Calculated properties

When Ba2LaAu (P4mm) is calculated with PET-MAD-S 1.6 (machine-learned potential), the softest optical mode frequency at q = 0 (negative if unstable) is 33.46 cm^-1. When tetragonal ZrTiSn (P4/nmm) is calculated with r²SCAN, the DOS within ~0.2 eV of E_F is 0.904 states/eV per atom. When the (001) surface of Hf2Zr2C3 (P-1) (16.8 Å film) is calculated with r2SCAN+SOC (remark: doubtful: it includes the strain energy of another functional's geometry), the surface energy is 2.16 J/m2. We ran r²SCAN on rhombohedral InScO3 (R3m) and found that its calculated widest gap in the density of states around E_F is 2.808 eV and its calculated gap between the highest occupied and lowest unoccupied levels is 2.808 eV.